Calculated properties

- bare Cu(100) substrate, ordered monolayer of the sulfonic acid C10H5F17O3S (R-SO3H → RSO3* + ½ H2, R = 1H,1H,2H,2H-perfluorodecyl), Γ = 2.63 molecules nm⁻², 1/cell: rev-vdW-DF2 (remark: this kind of calculation missed its lab check; such tilts were far too large) tilt angle of the tails relative to the surface normal 52 °
- bare Mo(110) substrate, ordered monolayer of the phosphonic acid C11H26NO3P (R-PO(OH)2 → RPO3H* + ½ H2, R = 11-aminoundecyl), Γ = 3.58 molecules nm⁻², 1/cell: rev-vdW-DF2 (remark: this kind of calculation missed its lab check; such tilts were far too large) tilt angle of the tails relative to the surface normal 53 °
- bare rutile SnO₂(110), ordered monolayer of the alcohol C12H26O (R-OH → RO* + H*, R = dodecyl, H* on a surface anion), Γ = 2.33 molecules nm⁻², 1/cell: rev-vdW-DF2 (remark: this kind of calculation missed its lab check; sensitive to the slab's thickness; such tilts were far too large) tilt angle of the tails relative to the surface normal 66 °